r²SCAN+rVV10 gives the removal of one surface atom as Ta(g) on initially clean cubic TaN(100) after adsorption of 20.8 H atoms per nm² (surface area of 0.77 nm² per cell) (remark: not checked against measurements; a rebuilt layer, which a real surface needn't reach; an upper bound; r2SCAN+rVV10's magnetism here may be an artefact; the slab may be too thin; the starting surface has a lower form) an energy of removal at the most favourable site found, using surface ligands where any are needed of 10.96 eV.
PBEsol ΔSCF on r²SCAN+rVV10 geometries predicts that an O atom (in O4Ru; bonded to Ru, and to Ga of the surface) of reacted RuO4 (split into O3Ru (on Ga and N) and O (on Ga)) on bare GaN(10-10) surface (1.01 nm⁻² coverage) (remark: its lab check passed, but had no case like this; other products may be lower; less sure, as electrons probably drifted into a level that the hole pulls down) has an O 1s BE (vs. E$_{vac}$ of the adsorbate-free surface, one-point calibration to experiment) of 535.45 eV.
r²SCAN ΔSCF on r²SCAN+rVV10 geometries gives a surface Cu atom (bonded to O, and to Cl of the adsorbate; 0.6 Å below the adsorbate-free surface's top heavy atom) beside reacted Si2Cl6 (split into Cl4Si2 (on Cu and O) and 2 × Cl (on Cu)) on bare Cu$_{2}$O(111) surface (0.81 nm⁻² coverage) (remark: its lab check passed, but had no case like this; another termination may be more stable; the surface is metastable, as it has a lower form; its calibration, in a metal, may not carry over; other products may be lower; less sure for a transition metal in a compound) a Cu 2p3/2 BE (vs. E$_{vac}$ of the adsorbate-free surface, one-point calibration to experiment) of 937.40 eV.
r²SCAN+rVV10 on rescaled rev-vdW-DF2 geometries gives a layer of atomic N on the Si-terminated C49-TiSi2(021) surface (axes a < c < b, 9.8 N atoms/nm²) (remark: the same calculation in rev-vdW-DF2 missed its lab check on pure metals; the real surface would probably be partly covered by its own adatoms; the layer reconstructs the surface, and other reconstructions may be lower; metastable, as a structure with one of the layer's atoms under the surface lies lower) a mean adsorption energy per adsorbed N atom with respect to gaseous NH$_{3}$ minus 3/2 H$_{2}$, negative = exothermic of -0.08 eV.
ωB97M-V//r²SCAN+rVV10 gives the ligand transfer F* + In(CH3)3 → CH3* + InF(CH3)2, which hands CH3 to a top Si atom (originally bonded to 3 O and 1 F) on amorphous SiO$_{2}$ surface with an F coverage of 4.1 nm⁻² (surface area of 1.45 nm² per cell) (remark: not checked against measurements; one patch of a glass that a learned potential made; the surface is metastable, as it has a lower form) an E$_{ads}$ before reaction (negative = bound) of -0.71 eV, a net reaction energy including product desorption, relative to the separated reactants of 0.14 eV, a final-state energy before desorption, relative to the separated reactants of -0.64 eV and an E$_{des}$(product) of 0.77 eV.
transition-state theory on r²SCAN+rVV10 gives the reaction H* + H* → H2(g) (recombinative desorption) at neighbouring atoms of two dimers in one row (Ge-H and Ge-H) on biaxially strained H-covered Ge(001)-(2×1), ε = −1.5% (A = 2.48 nm² per surface cell) (remark: this method missed its lab check on barriers) a log10 of the rate constant in s⁻¹ at 300 °C of -0.1, a log10 of the rate constant in s⁻¹ at 400 °C of 2.1 and a log10 of the rate constant in s⁻¹ at 500 °C of 3.7.
rev-vdW-DF2 predicts that CH2C(O)CHCC adsorbed on Al-terminated NiAl(100) has a smallest bond length between C of the adsorbate and Al of the surface of 1.98 Å, a smallest bond length between O of the adsorbate and Al of the surface of 1.85 Å, a d$_{max}$(C-C) within the adsorbate of 1.45 Å, a max. C-H bond length (adsorbate) of 1.10 Å and a C–O bond length in the adsorbate of 1.33 Å.
r²SCAN+rVV10//rev-vdW-DF2 predicts that *N$_{2}$O → *NO + *N on Mo(110) predosed with chlorine to 8.9 atoms nm⁻² (in-plane cell area 1.12 nm²) (remark: the same calculation in rev-vdW-DF2 missed its lab check on clean surfaces' barriers; the layer rearranges into a higher form than its reference, and a lower one may exist; the clean surface's value is doubtful) has a coverage-induced shift of the transition-state energy from its clean-surface value, both relative to the gas phase of 1.92 eV.
RPBE predicts that Ti substituting for Ni at the coincidence interface of NiAl(110) with Ru(0001) (one solute atom per 0.93 nm², matched at 8:15 surface cells, rotated by 30°, Ru strained by -0.2% and -2.2%) (remark: the same calculation in r2SCAN missed its lab check; an idealized interface, with no sites tried inside the Ru; the conductor would break within itself first) has a free-surface minus interface segregation energy per solute atom (Rice-Wang, negative = embrittling), with the solute on the NiAl fracture surface of 0.96 eV.
DD-PBE0 on HSE06 geometries predicts that the point defect Ni$_\text{Hf}$ in zircon-type HfSiO$_{4}$ (charge 0, spin 1, about C1 symmetry, nucleus: Ni with 6 O at 2.02 to 2.21 Å, part of the defect and with the most spin) has a spin density integrated over the atom's Voronoi cell of 1.789 electrons.
HISS predicts that interstitial Cl in amorphous In-Ga oxide (In:Ga = 1:1) (Fermi level at the conduction band minimum, against ½Cl2) (remark: a learned potential made the glass; not checked against measurements) has a formation energy spread (1σ) over sites at charge -1 of 0.34 eV.
HSE06+D3(BJ) gives an O vacancy near the interface between amorphous SiO$_{2}$ and monolayer MoS$_{2}$, SiO$_{2}$ on top (z = 5.5 Å into a-SiO$_{2}$ (z = 0 at interface 2), bonding neighbors: 2 Si) (remark: one site in one model) a net spin moment, q = 0 of 0.00 μB and a shortest Si-Si distance across the vacancy in charge state 0 of 2.34 Å.
LDA gives Pca2₁ ZrO$_{2}$ with 3.12% Sc on cation sites and 1.56% Cl on anion sites (zero pressure, single Zr$_{31}$ScO$_{63}$Cl SQS realization, uniform (no nucleation or domain walls) switching through the tetragonal phase) (remark: the same calculation in r2SCAN+rVV10 missed its lab check; real films switch at far lower fields) a theoretical intrinsic coercivity from the steepest slope of the polarization-reversal path, forward of 10.6 MV/cm and an intrinsic coercive field from the maximum slope of the switching path, backward of 11.1 MV/cm.
RPBE//r²SCAN+rVV10 predicts that the reaction SiCl4 → SiCl3* + Cl* (dissociative adsorption) on Cu(111) surface, no adsorbates or surface termination groups (A = 0.88 nm² per surface cell) (remark: r2SCAN+rVV10 missed its lab check on barriers) has an activation barrier from the adsorbed state of 1.37 eV, a ΔE‡ measured from the infinitely separated reactants of 1.72 eV, a barrier for the reverse reaction of 1.40 eV and a ΔE‡_overall, largest rise from any state to a subsequent one of 1.72 eV.
PBEsol ΔSCF on r²SCAN geometries predicts that the point defect Co$_\text{i}$ in monoclinic HfO$_{2}$ (charge -1, atom: Hf with 7 O at 2.04 to 2.35 Å and 1 Co at 2.57 Å, 2.6 Å from the defect) (remark: such values missed their lab check, which had only other elements; the frozen core may make Hf's shifts 10 to 20% too large) has a Hf 4f core-level binding energy shift from the defect-free crystal of -0.90 eV.
r²SCAN+rVV10 gives single Nb atom on freestanding pristine monolayer PtS$_{2}$ in the 1T phase (at its landing site) a net atomic charge of Nb from Bader analysis of 1.85 e, a Hirshfeld spin moment of Nb of 0.49 μB, a net spin moment of 1 μB, a closest Nb–S distance of 2.34 Å and a closest Nb–Pt distance of 2.34 Å.
r²SCAN+rVV10 gives O$_{3}$ on hydroxylated MgO(111) (13.1 μ-OH per nm²) (molecular adsorbate, areal density 1.09 nm⁻²) (remark: the gap nearly closes, so it's sensitive to the cell and method) a surface deformation energy of 0.18 eV, an energy cost of distorting the adsorbate from its free geometry to its adsorbed geometry of 0.10 eV, an adsorbate-slab interaction energy, excluding deformation energies of -0.99 eV, a change in nonlocal dispersion energy on adsorption of -0.11 eV, a ΔE$_{ZPE}$ on adsorption of 0.00 eV and a highest harmonic vibrational frequency of the adsorbate of 1089 cm^-1.
G0W0@ωB97X-D3(BJ)//ωB97X-D3(BJ) predicts that gaseous Mo(iPrCp)2H2 (name: dihydridobis(isopropylcyclopentadienyl)molybdenum) (remark: not checked against measurements) has an ionisation energy of occupied level 19, counted from the highest, degenerate levels grouped of 15.3 eV, an ionisation energy of occupied level 20, counted from the highest, degenerate levels grouped of 16.7 eV, an ionisation energy of occupied level 21, counted from the highest, degenerate levels grouped of 17.5 eV, an ionisation energy of occupied level 22, counted from the highest, degenerate levels grouped of 17.9 eV, an ionisation energy of occupied level 23, counted from the highest, degenerate levels grouped of 19.5 eV and an ionisation energy of occupied level 24, counted from the highest, degenerate levels grouped of 22.0 eV.
HSE06 at r²SCAN's lattice predicts that a nearest-neighbor Si$_\text{Al}$–Si$_\text{Al}$ pair in θ-Al$_{2}$O$_{3}$ (charge -2, Cs symmetry, local vibrational mode: the only one, mainly a stretch of O-Si) (remark: its lab check passed, but had no case like this; may lie within the host's longitudinal optical band) has a harmonic vibrational wavenumber of 1009 cm^-1.
r2SCAN gives an In atom (bonded to 5 O; 3.68 Å from the defect) at an O vacancy holding one H (charge -1; as H on metal; the missing O was bonded to 1 Ga and 2 Zn; nearest metals Ga at 1.6 Å, Zn at 1.7 Å, Zn at 2.3 Å, Zn at 3.1 Å and Zn at 3.2 Å) in amorphous indium gallium zinc oxide with an atomic ratio of In:Ga:Zn = 1:1:4 (remark: such values missed their lab check, which had only other elements; a learned potential made the glass; metals trap two of the electrons, and in HSE06 such forms are almost never as stable as charge +1) a ¹¹⁵In quadrupolar coupling constant C_Q of -270 MHz and an electric field gradient asymmetry parameter of 0.31.
HSE06 gives Be on Zr's site in Pb2ZrTiO6 (R3m) (with the pure elements as reservoirs) (remark: a hybrid suits this metal reservoir poorly; not checked against measurements) a formation energy (E$_{F}$ = E$_{g}$/2) of 3.84 eV, a ground-state defect charge for E$_{F}$ − E$_{V}$ = E$_{g}$/2 of -2 e, a formation energy E$_{f}$ of the defect with charge 0 for a Fermi level at the top of the valence band of 6.69 eV and a formation energy E$_{f}$ of the defect with charge -2 for a Fermi level at the top of the valence band of 7.76 eV.
harmonic transition-state theory on rev-vdW-DF2 gives the reaction Al(CH3CH(CH2)CH3)(Cp)* → Al(Cp)* + CH3CH(CH2)CH3* on Al-terminated D023-ZrAl3(110) (remark: this method missed its lab check on barriers; no saddle, as the path falls straight to the products) a log10(k$_{f}$/s⁻¹) at 200 °C of 12.2, a log10(k$_{f}$/s⁻¹) at 300 °C of 12.3, a log10(k$_{f}$/s⁻¹) at 400 °C of 12.3 and a log10 of the reverse rate constant in s⁻¹ at 300 °C, per site at unit coverages of 10.7.
a mean-field microkinetic model on rev-vdW-DF2 (worse than guessing on published processes) predicts that Rh thermal ALD on Rh(111) with Rh(C$_{2}$H$_{4}$)$_{2}$(acac) as precursor and H$_{2}$O as co-reactant (doses: 10 Pa for 2 s then 100 Pa for 10 s, with 5 s purges, acac: acetylacetonate) (remark: this model missed its lab check; the model has no sink for the precursor's carbon, so any that stays limits growth; self-limited growth, with solid C favoured) has a net growth per cycle (GPC) of Rh at 200 °C of 0.18 atoms/nm².
TASK gives a near-interfacial As vacancy in the HfO$_{2}$/InAs(001) heterostructure (In-terminated substrate) (8.1 Å into the InAs from interface 1, the upper cation-terminated (001) face of InAs against HfO$_{2}$, site bonded to 4 In) (remark: one site in one model; the same calculation in HSE06 missed its lab check) a U_eff = E(q+1) + E(q−1) − 2E(q) at q = +2 of -0.66 eV, a U_eff = E(q+1) + E(q−1) − 2E(q) at q = +1 of 1.22 eV, a U_eff = E(q+1) + E(q−1) − 2E(q) at q = 0 of -0.25 eV and a U_eff = E(q+1) + E(q−1) − 2E(q) at q = -1 of 0.92 eV.